Q: What does DFT-PBEsol give for rhombohedral barium carbodiimide [R3̄m] (+1% biaxial strain in the (0001) plane)?
A: The energy relative to the unstrained cell is 0.759 meV/atom and the mean in-plane stress, positive in tension is 0.721 GPa.

Q: What does SevenNet-0 (machine-learned potential) give for Bi4Se3O4 [Amm2] (-3.6% biaxial strain in the (010) plane)?
A: The energy relative to the unstrained cell is 16.82 meV/atom and the mean in-plane stress, positive in tension is -3.839 GPa.

Q: What does PET-OMAD-S (machine-learned potential) give for orthorhombic Bi₂GeO₅ [Cmc2₁] (+1.5% biaxial strain in the (100) plane)?
A: The energy relative to the unstrained cell is 2.020 meV/atom and the mean in-plane stress, positive in tension is 1.456 GPa.

Task: estimate the SevenNet-0 (machine-learned potential) result for 2H-ScCuO2 [P63/mmc] (-1% uniaxial strain along [1-100]).
Answer: energy relative to the unstrained cell 0.572 meV/atom and uniaxial stress, positive in tension -1.396 GPa

Task: estimate the PET-OMAD-S (machine-learned potential) result for Hg3SeTe2 [I-4m2] (-2.25% uniaxial strain along [100]).
Answer: energy relative to the unstrained cell 1.925 meV/atom and uniaxial stress, positive in tension -0.833 GPa

Task: estimate the PET-OMat-S (machine-learned potential) result for tetragonal silicon(IV) sulfide (+0.75% uniaxial strain along [110]).
Answer: energy relative to the unstrained cell 0.117 meV/atom and uniaxial stress, positive in tension 0.198 GPa

Q: What does PET-OMAD-S (machine-learned potential) give for hexagonal zirconium(III) nitride [P6̄2m] (+2.4% biaxial strain in the (0001) plane)?
A: The energy relative to the unstrained cell is 19.44 meV/atom and the mean in-plane stress, positive in tension is 9.811 GPa.

Q: What does r2SCAN+D3(BJ) give for trigonal Hf₅S₃Se₅Te₂ [P3m1] (+3% biaxial strain in the (0001) plane)?
A: The energy relative to the unstrained cell is 18.45 meV/atom and the mean in-plane stress, positive in tension is 3.676 GPa.